Si0.5Ge0.5(100)-(2×1), with one H on each dimer atom, etch step (*Ge)2(*GeH)SiF + HF(g) + H2O(g) → (*Ge)(*GeH)SiF2 + *GeH + H2O(g) (HF breaking the Si-Ge back bond, with H2O as the proton's relay), at the Si that starts bonded to F at 1.61, Ge at 2.38, Ge at 2.39 and Ge at 2.45 Å, whose 2.39 Å bond breaks, 1.22 nm² cell | HSE06-D3(BJ)//r²SCAN+rVV10 with a ωB97M-V cluster correction (remark: not checked against measurements; one random arrangement of the alloy) | combined adsorption energy E_ads of both molecules in the pre-reaction complex (negative if favourable): -0.81 eV | energy of the separated products relative to the separated reactants: -0.80 eV | reaction energy from separated reactants to adsorbed products: -1.13 eV | desorption energy of the gas-phase product: 0.33 eV
amorphous SiO2 with 1.4 free OH per nm², etch step (*O)3Si(OH) + HF(g) + NH3(g) → (*O)3SiF + H2O(g) + NH3(g) (HF replacing OH, with NH3 as the proton's relay), at the Si that starts bonded to O at 1.62, O at 1.64, O at 1.64 and O at 1.66 Å, whose 1.62 Å bond breaks, 1.45 nm² cell | HSE06-D3(BJ)//r²SCAN+rVV10 (remark: not checked against measurements; one patch of a glass that a learned potential made; one site of one small amorphous model; the surface is metastable, as it has a lower form) | combined adsorption energy E_ads of both molecules in the pre-reaction complex (negative if favourable): -2.05 eV
amorphous Si3N4 with 4.3 NH2 and 4.3 NH per nm², etch step (*N)3Si(NH2) + HF(g) + HF(g) → (*N)3SiF + HF(g) + NH3(g) (HF replacing NH2, with a second HF as the proton's relay), at a site where one Si atom starts bonded to N at 1.73, N at 1.73, N at 1.79, N at 1.79 Å, 1.16 nm² cell | HSE06-D3(BJ)//r²SCAN+rVV10 (remark: not checked against measurements; a proton is already shared or passed in the adsorbed state; one patch of a glass that a learned potential made; one site of one small amorphous model; the surface is metastable, as it has a lower form) | combined adsorption energy of the two reactant molecules before reaction (negative = exothermic): -1.75 eV
Ge(100)-(2×1) fully covered by OH–Ge–Ge–H dimers, all oriented the same way within the row, etch step (*Ge)2(*GeH)Ge(OH) + HF(g) + HF(g) → (*Ge)2(*GeH)GeF + HF(g) + H2O(g) (HF replacing OH, with a second HF as the proton's relay), at the Ge that starts bonded to O at 1.80, Ge at 2.44, Ge at 2.45 and Ge at 2.52 Å, whose 1.80 Å bond breaks, 1.28 nm² cell | rev-vdW-DF2//r²SCAN+rVV10 (remark: not checked against measurements) | combined adsorption energy E_ads of both molecules in the pre-reaction complex (negative if favourable): -1.63 eV | energy of the separated products relative to the separated reactants: -0.28 eV | reaction energy from separated reactants to adsorbed products: -1.22 eV | combined desorption energy of the two volatile products: 0.93 eV
fluorinated bixbyite Y2O3(111), with 9.3 F per nm², etch step *YF2 + *O + HF(g) + H2O(g) → *YF2-F + *O-H + H2O(g) (HF splitting its H-F bond over YF2 and O, with H2O as the proton's relay), at a site with one Y that starts bonded to O at 2.20, O at 2.22, O at 2.28, O at 2.33, F at 2.29 and F at 2.38 Å, 1.94 nm² cell | HSE06-D3(BJ)//r²SCAN+rVV10 (remark: not checked against measurements; the surface has many forms, and lower ones may exist) | combined adsorption energy E_ads of both molecules in the pre-reaction complex (negative if favourable): -1.24 eV | energy of the separated products relative to the separated reactants: -1.53 eV | reaction energy from separated reactants to adsorbed products: -2.11 eV | desorption energy of the gas-phase product: 0.58 eV
slab of Si(111) in which every first-layer atom is bonded to one OH, etch step (*Si)3Si(OH) + H2O(g) + H2O(g) → (*Si)2Si(OH)2 + *SiH + H2O(g) (H2O breaking the Si-Si back bond, with a second H2O as the proton's relay), 1.15 nm² cell | rev-vdW-DF2//r²SCAN+rVV10 (remark: not checked against measurements) | combined adsorption energy E_ads of both molecules in the pre-reaction complex (negative if favourable): -1.69 eV | energy of the separated products relative to the separated reactants: -0.28 eV | energy of the separated products relative to the separated reactants for the best site found: -0.45 eV | reaction energy from separated reactants to adsorbed products: -1.05 eV